DFT results

We ran r2SCAN+rVV10 on a surface O atom (bonded to Ga and In; 1.2 Å below the adsorbate-free surface's top heavy atom) beside the adsorbed product of the step O-H* + O-AlMe(OiPr)* → (O)2Al(OiPr)* + CH4 (earlier: AlMe2(OiPr) monomer binds at O-H and loses Me as CH4) on amorphous InGaZnO4 with 6.9 OH per nm² (coverage 0.86 per nm²) (remark: one small patch, and a learned potential made the glass; the surface is metastable, as it has a lower form; the product may have lower forms) and found that its bond length O-Ga is 1.80 Å and its bond length O-In is 2.04 Å.